DFT results

formula & space group & system & functional & remark & net magnetization [Bohr magnetons per atom] \\
\hline
Fe5Co4Pd & P4/m & - & DFT-PBEsol & - & 2.13 \\
Ni2CoFe (10-10) & P-3m1 & 8.5 Å film & HISS & - & 1.67 \\
Mn4UP2 (001) & P42/mnm & 7.1 Å film & PBEsol+SOC & doubtful & 0.55 \\
GeCr2VSe6 & R3 & - & DFT (r2SCAN) & - & 0.75 \\